Calculated properties

When Rh_Si in hafnium silicate (I41/amd) is calculated with HSE06 hybrid DFT (remark: less sure for a partly filled d or f shell; the host's gap may be too narrow), the (-/2-) defect level above the top of the valence band is 4.32 eV and the (-/2-) defect level below the bottom of the conduction band is 2.92 eV. We ran PBE0-D3(BJ)/SMD//B3LYP-D4 on the aqueous cleavage of the Si-O bond of Si(CH3)(OH)2-OSiH3 (a cluster model of a low-k organosilicate) by H3PO4 (6 further explicit waters, etchant at 1 mol/L, associative path) (remark: this method missed its lab check; a structure keeps a stray imaginary mode) and found that its ΔG(separated reactants → intermediate adduct) at 25 °C is 70.2 kJ/mol. When the gas-phase conversion of GeCl4 to GeCl3SiCl3 via silylation by Si2Cl6 with release of SiCl4 is calculated with transition-state theory with Eckart tunneling on r²SCAN-D4//ωB97X-D3(BJ) (remark: not checked against measurements), the common logarithm of the high-pressure limiting rate coefficient in cm³ molecule⁻¹ s⁻¹ at 100 °C is -57.1, the common logarithm of the high-pressure limiting rate coefficient in cm³ molecule⁻¹ s⁻¹ at 200 °C is -48.2, the common logarithm of the high-pressure limiting rate coefficient in cm³ molecule⁻¹ s⁻¹ at 300 °C is -42.4 and the common logarithm of the high-pressure limiting rate coefficient in cm³ molecule⁻¹ s⁻¹ at 400 °C is -38.3. We ran r²SCAN+rVV10//rev-vdW-DF2 on the Pt(CH2CHCH2)(CH2CHCH)* → Pt(CH2CHCH2)* + CH2CHCH* reaction on silicon-terminated PtSi(011) (axes b < a < c) (remark: the same calculation in rev-vdW-DF2 missed its lab check; the barrier may be far too high, as the path may not begin at the reactant's lowest pose) and found that its energy barrier for the surface reaction from the adsorbed initial state is 0.44 eV. We ran HSE06 hybrid DFT on vanadium substituting for titanium in anatase (titanium dioxide) (charge -1, spin 1, about C2v symmetry, nucleus: V with 6 O at 1.93 to 2.07 Å, part of the defect and with the most spin) (remark: transition-metal guests' couplings missed their lab check; the orbital term is left out, and may be large) and found that its smallest-magnitude principal value of the ⁵¹V hyperfine tensor is -26.8 MHz, its second-strongest principal component of the vanadium-51 hyperfine coupling is -184 MHz, its principal ⁵¹V hyperfine coupling constant of largest magnitude is -191 MHz and its ⁵¹V isotropic HFCC (core polarisation only) is -231 MHz. We ran r²SCAN+rVV10 on the Ir_n cluster (n = 4) on silylated α-cristobalite SiO2(101) (OSiMe3 coverage 2.4 nm⁻², OH coverage 2.4 nm⁻²) (energetically best mounded or standing shape) (remark: may include a change of the surface itself; an atom lies within the surface) and found that its net atomic charge summed over the cluster, Bader method is 0.05 e and its cluster net spin magnetic moment from Hirshfeld analysis is 0.0 μB. We ran HSE06 hybrid DFT on the O_P–V_Ga complex in zincblende gallium phosphide (charge -1, spin 1/2, about C1 symmetry, nucleus: P with 3 Ga at 2.32 to 2.36 Å, 3.44 Å from the atom with the most spin) (remark: the isotropic part lacks core polarization) and found that its ³¹P isotropic hyperfine interaction a_iso is 450 MHz and its b(³¹P) (A∥ = a + 2b) is 90.7 MHz. We ran G0W0@ωB97X-D3(BJ)//ωB97X-D3(BJ) on gaseous Hf(NMe2)2(OH) (name: bis(dimethylamido)(hydroxo)hafnium) (remark: not checked against measurements) and found that its binding energy of the occupied level numbered 19 from the HOMO, degenerate sets counted once is 29.5 eV and its binding energy of the occupied level numbered 20 from the HOMO, degenerate sets counted once is 39.2 eV. We ran DFT-LDA on orthorhombic antipolar ZrO2 (space group No. 61, Pbca) containing scandium on 12.5% of its cation sites and charge-balancing oxygen vacancies on 3.12% of its O sites (coherent with the (111) plane of the polar phase at +2% biaxial strain, in its own most stable orientation, one SQS supercell (Zr28Sc4O62)) (remark: not checked against measurements) and found that its E − E(monoclinic film) is -21.1 meV per formula unit. We ran r²SCAN+rVV10 on one Kr atom in amorphous ZrSiO4 (at one cell's lowest site, centred 2.41 Å from the nearest atom of the undisturbed glass, closest contact Kr to O 2.69 Å, at rest) (remark: a learned potential made the glass) and found that its rigid-host harmonic ω_max of the guest is 170 cm-1, its harmonic vibrational frequency of the guest's 2nd highest mode with the glass atoms frozen is 120 cm-1 and its harmonic vibrational frequency of the guest's 3rd highest mode with the glass atoms frozen is 80 cm-1. We ran r²SCAN ΔSCF on an O atom (neighbours Zn at 1.85 Å (which has 3 O), Ga at 1.85 Å (4 O), Zn at 2.00 Å (4 O), Zn at 2.40 Å (4 O); 3.93 Å from the defect) at an O vacancy (charge +2; the missing O was bonded to 1 In and 3 Zn; nearest metals Zn at 2.2 Å, In at 2.3 Å, Zn at 2.3 Å, Zn at 2.9 Å and Zn at 3.7 Å) in amorphous indium gallium zinc oxide with an atomic ratio of In:Ga:Zn = 5:1:6 (remark: not checked against measurements; a learned potential made the glass; includes a lasting rearrangement of the glass; without the cell's charged background, about 0.2 eV higher per unit of positive charge) and found that its ΔBE(O 1s) relative to the O mean in the defect-free film is 0.88 eV. We ran r2SCAN meta-GGA on P42/nmc tetragonal Hf0.5Zr0.5O2:(Al,H), Al on 6.25% of cation sites, H on 3.12% of anion sites (fully relaxed, single Hf15Zr15Al2O62H2 SQS) (remark: the same calculation in r2SCAN+rVV10 missed its lab check; the tetragonal cell is distorted, and is tetragonal only on average; the cell is held, and may deform if free; linear only in small fields; functionals disagree widely) and found that its mean static dielectric constant at fixed strain is 29.7, its lowest principal low-frequency permittivity at constant strain, electronic plus ionic is 17.8, its middle principal static relative permittivity at fixed strain is 26.4 and its largest principal static relative permittivity ε^S is 44.8. When a Zn atom (bonded to 4 O at 1.91 to 2.20 Å) in amorphous indium gallium zinc oxide with an atomic ratio of In:Ga:Zn = 1:4:1 (melt-quench model no. 4, without defects) is calculated with HSE06 on r²SCAN geometries (remark: such values missed their lab check; a learned potential made the glass), the C_Q (e²qQ/h) of ⁶⁷Zn is 32.3 MHz. When an In atom (bonded to 6 O; 3.61 Å from the defect) at an O vacancy (charge +2; the missing O was bonded to 1 In, 1 Ga and 2 Zn; nearest metals Ga at 2.3 Å, Zn at 2.3 Å, Zn at 2.5 Å, In at 2.6 Å and Zn at 3.1 Å) in amorphous indium gallium zinc oxide with an atomic ratio of In:Ga:Zn = 3:2:1 is calculated with HSE06 on r²SCAN geometries (remark: such values missed their lab check, which had only other elements; a learned potential made the glass), the C_Q (e²qQ/h) of ¹¹⁵In is -205 MHz. We ran ωB97M-V/SMD//B3LYP-D4 on the aqueous oxidation of the Si-H bond of SiH2(CH3)-H (a cluster model of hydrogen-rich SiC or SiCO) by HO2⁻ (3 additional explicit water molecules, 1 M etchant, stepwise oxidation) (remark: this method missed its lab check) and found that its E_elec(RC) rel. to isolated reactants is -15.5 kJ/mol, its E_el(TS1, Si-O formation) − E_el(separated reactants) is -12.3 kJ/mol, its ΔE_elec of the intermediate (adduct) vs. separated reactants is -19.4 kJ/mol, its second-TS electronic energy referenced to the separated reactants, H-O forms, Si-H breaks, O-O breaks and H transfer is 40.0 kJ/mol and its relative electronic energy of the product complex (separated reactants set to zero) is -476.3 kJ/mol. When the Al_Si–F_i complex in 4H-silicon carbide (P63mc) (4H polytype, charge -1, spin 1/2, on the hexagonal site of Si, about C1 symmetry, nucleus: F with 1 Al at 1.77 Å and 1 Si at 1.83 Å, part of the defect, 2.21 Å from the atom with the most spin) is calculated with PBEsol on HSE06 geometries (remark: this charge is never the stable one; in a test radical the isotropic part was over 25% off the all-electron value), the ¹⁹F isotropic hfc constant is 118 MHz and the anisotropic ¹⁹F hyperfine constant b (A∥ = a + 2b) is 120 MHz.